DFT results

Formula, Space group, System, Theory, Remark, Result
β-Si₃N₄, P6₃/m, "Ag-on-Si substitution (Ag_Si), in the growth that favours it most", r2SCAN with HSE06 band edges, -, E_form (E_F at midgap) 6.72 eV
cubic SnS₂, Fd3̄m, Co-on-Sn substitution (Co_Sn), r2SCAN with HSE06 band edges, further charges may be stable, "ZPL energy for electron capture by the 0 charge state 1.22 eV; relaxation energy E_rel (electron capture, initial charge 0) 0.24 eV; mean phonon energy of the q → q − 1 electron-capture transition with q = 0 30 meV; lower-bound Huang-Rhys factor for capture of an electron by the defect with charge 0 8.3; classical barrier for electron capture by multiphonon emission at a center of charge 0 0.97 eV; PL band maximum ħω_max for radiative capture of a CBM electron in charge state 0 0.97 eV"
wurtz-kesterite Ag₂CdSnS₄, -, "In-on-Cd substitution (In_Cd), in the growth that favours it most", r2SCAN+rVV10 with HSE06 band edges, -, defect formation energy of the +1 charge state for E_F at the valence band edge -0.52 eV; defect formation energy of the 0 charge state for E_F at the valence band edge 1.04 eV; defect formation energy of the -1 charge state for E_F at the valence band edge 2.99 eV
tetragonal Sr₂GaNbO₆, I4/m, Ga on the Sr site (Ga_Sr), HSE06, -, transition level ε(+/−) measured from the VBM 3.04 eV; transition level ε(+/−) measured down from the CBM 1.91 eV
BaₓCa₁₋ₓWO₄ (x = 0.9), I4₁/a, random-alloy phase, r2SCAN, -, mean nearest-neighbour Ba–O distance 2.76 angstrom; mean nearest-neighbour Ca–O distance 2.57 angstrom
rhombohedral VSeS, R3̄m, -, r2SCAN+rVV10, -, electrostatic potential step across the monolayer 0.36 eV; monolayer total magnetic moment 1.05 μB per formula unit; layer thickness between outermost atomic planes 2.96 angstrom; layer strain upon isolation from the bulk 0.0 %; d_interlayer (bulk) 6.03 angstrom; shortest interlayer contact 3.46 angstrom
cubic ordered GaAs₀.₈₇₅P₀.₁₂₅, F4̄3m, "As on the P site (As_P), in the growth that favours it most", r2SCAN with HSE06 band edges, -, defect formation energy of the 0 charge state for E_F at the valence band edge -0.09 eV
La4MgIr, F-43m, "(110) surface, ending in La6Mg2Ir2 over Mg", r2SCAN, -, electron work function 2.70 eV
cubic Ca₆NbO₈, Fm3̄m, -, r2SCAN, -, E_f -3.14 eV/atom
monoclinic HfAs₂O₇, P2₁/c, "Si-on-As substitution (Si_As), site 4e at 0.28 0.69 0.57, in the growth that favours it most", r2SCAN with HSE06 band edges, further charges may be stable, defect formation energy of the +1 charge state for E_F at the valence band edge 2.23 eV; defect formation energy of the 0 charge state for E_F at the valence band edge 1.82 eV; defect formation energy of the -1 charge state for E_F at the valence band edge 3.82 eV
chalcopyrite TlCuS₂, I4̄2d, -, r2SCAN, -, first-neighbor distance r(Cu–S) 2.30 angstrom; first-neighbor distance r(Tl–S) 2.60 angstrom
rhombohedral Ba₃LaIrO₆(112̄0) surface, R3̄c, "outermost layer 2 Ba, subsurface 2 O, from the bulk band edges", r2SCAN, -, CBM depth below vacuum 0.20 eV
orthorhombic La₃Ni₃Zn, Cmcm, "neutral vacancy on the Ni sublattice (V_Ni), site 8f at 0 0.43 0.58, Ni-rich", r2SCAN, -, formation energy without structural relaxation 1.04 eV; variation of the total magnetic moment 0.0 μB
triclinic MoNBr₃, P1̄, -, r2SCAN+rVV10, -, E_f -0.53 eV/atom
monoclinic KBe₂B₃O₇(112̄) surface, C2/c, "outermost layer KBeO, subsurface Be, from the bulk band edges", r2SCAN, -, CBM depth below vacuum 0.65 eV
4H-SiC, P6₃mc, O–N complex (Oᵢ–Nᵢ), r2SCAN, N_i–O_i can rearrange into a lower defect, metastable acceptor ionization energy (0/−) 0.97 eV
bixbyite Dy2O3, -, "Sn dopant on a Dy site, crystallographic site 8a located at 0, 0, 0", HSE06, 4f levels left out, transition level ε(+/−) measured from the VBM 3.92 eV; transition level ε(+/−) measured down from the CBM 1.56 eV
rhombohedral LaAlO3, R-3c, Mg on Al's site next to interstitial H, HSE06, -, "E_bind ((Mg_Al-Hᵢ) (q = +2) from Mg_Al (q = +1) + Hᵢ (q = +1), energy released on pairing) 0.18 eV; E_bind ((Mg_Al-Hᵢ) (q = +1) from Mg_Al (q = 0) + Hᵢ (q = +1), energy released on pairing) 0.31 eV; E_bind ((Mg_Al-Hᵢ) (q = 0) from Mg_Al (q = -1) + Hᵢ (q = +1), energy released on pairing) 0.40 eV; E_bind ((Mg_Al-Hᵢ) (q = -2) from Mg_Al (q = -1) + Hᵢ (q = -1), energy released on pairing) 0.09 eV"
CuAl0.875In0.125S2, I-42d, random alloy, HSE06, -, computed band gap 2.72 eV
anti-Th3P4-type La₄Bi₃(211) surface, -, "outermost layer a half-occupied layer of La, subsurface La and Bi", r2SCAN+rVV10, -, surface energy γ̄ (mean of top and bottom surfaces) 0.95 J/m^2; tensile surface stress averaged over both faces and all in-plane directions 0.4 N/m
C11H11NO5Zn, P-1, "(10-2) surface, ending in H (out of COH2) over CH2 (out of C5H3), half a plane of H, O (out of O2H), half a plane of H, OH (out of O2H), half a plane of H, N, C4H (out of C5H3), C, ZnCH, O, 3 C, COH (out of COH2) and H", r2SCAN+rVV10, -, surface energy σ 0.22 J/m^2
orthorhombic LaSi₂P₆(130) surface, Cmc2₁, "outermost layer 3 P, subsurface LaSiP₂, LaSiP, P, 3 P, P, LaP, P, LaSiP, Si₂P₂, SiP, P, SiP, P, SiP₃, SiP₃, P, SiP, P, SiP, Si₂P₂, LaSiP, P, LaP, P, 3 P, P, LaSiP, LaSiP₂, 3 P and P", r2SCAN, -, electron work function 4.51 eV
ScₓHf₁₋ₓRu (x = 0.233), Pm3̄m, random-alloy phase, r2SCAN, -, cell volume per atom 16.7 Å3/atom
skutterudite PrRu₄Sb₁₂(110) surface, -, "outermost layer Ru₂Sb₂, subsurface 2 Sb", r2SCAN, -, electron work function 4.59 eV